{"compound": "SrZn2Sb2", "space_group": "P-3m1, No. 164", "system": "native Sb interstitial", "method": "r2SCAN+rVV10 with HSE06 band edges", "remark": "further charges may be stable", "ZPL (e⁻ capture at q = +1) [eV]": 0.21, "relaxation energy for electron capture in charge state +1 [eV]": 0.35}
{"compound": "Mg2ZnS3", "space_group": "Cc, No. 9", "system": "vacancy on the S sublattice, site 4a at 0.38 0.08 0.13", "method": "r2SCAN with HSE06 band edges", "FWHM at 300 K of the luminescence from hole capture by a centre of charge 0 [eV]": 0.65}
{"compound": "chalcopyrite-type BeSiP2", "system": "antisite Si on the Be sublattice", "method": "r2SCAN with HSE06 band edges", "remark": "further charges may be stable", "double donor level (2+/+) above E_v [eV]": 1.53, "double donor level (2+/+) below E_c [eV]": 0.34}
{"compound": "güggenite (Cu2MgO3)", "system": "Mg vacancy (V_{Mg}) diffusion, ion charge: 2, path: the easiest that leads in all three directions", "method": "r2SCAN on a learned potential's paths", "3D migration barrier [eV]": 4.59}